Calculated properties

V2WMoS8 (Pmm2), +0.75% biaxial strain in the (010) plane by PBE+D3(BJ) -> longest Mo bond length in the first coordination shell 2.394 Å, (010) out-of-plane strain -0.357 %
MoS8W3 (Imm2, #44), (010) plane strained biaxially by -2% by PBE+D3(BJ) -> longest Mo bond length in the first coordination shell 2.392 Å, (010) out-of-plane strain 0.681 %